Calculated properties

compound, case, functional, d_min(N_ads-Zr_surf) [Å], d_min(Hf_ads-F_surf) [Å], d_min(Hf_ads-O_surf) [Å], largest change in Hf–N bond distance upon adsorption [Å], largest change in C–N bond distance upon adsorption [Å], largest change in C–H bond distance upon adsorption [Å]
"Hf(NMe2)4 adsorbed on fluorinated monoclinic ZrO2(001), with 7.5 bridging F per nm²", "coverage 0.93 per nm², intact", r2SCAN+rVV10, 2.27, 2.37, 2.17, 0.283, 0.036, -0.012